First-principles data

matlockite-type CaFI in P4/nmm was studied in GGA-PBEsol, where its volume equals 23.7 Å³ per atom.
Within GGA-PBE, NbTaSrLi2Se7 in Cmmm, orthorhombic is found to have a volume of 23.7 Å³ per atom.
PbGe5C6 in P3m1, trigonal was studied in PET-MAD-S 1.6 (machine-learned potential), where its volume equals 12.9 Å³ per atom.
TiZrS4 in P3m1 (+1.5% uniaxial strain along [11-20]) was studied in PET-MAD-S 1.6+D3(BJ) (machine-learned potential), where its volume equals 21.4 Å³ per atom.